optB88-vdW run on Ru8GeSi7 (space group P4/mmm), Sb substituting for Si (site 5 of 5), 7.14% Sb finished: N(E) within ~0.4 eV of EF = 0.228 states/eV per atom
vdW-DF3-opt2 run on (110)-oriented Zr4NO surface (space group I4_1md), 8.0 Å film finished: N(E) within ~0.2 eV of EF = 1.193 states/eV per atom
r2SCAN+rVV10 run on ordered NbW0.5Mo0.5Se4 (space group P3m1), neutral Nb vacancy (site 2 of 2), 36-atom cell finished: average nearest-neighbor outward relaxation at the defect site = -0.046 Å, maximum change in position of a host atom = 0.064 Å
DFT (PBEsol) run on Ba2Se3 (space group Cmc21), Ca substituting for Ba, 1 in 12 finished: energy of substitution = 0.49 eV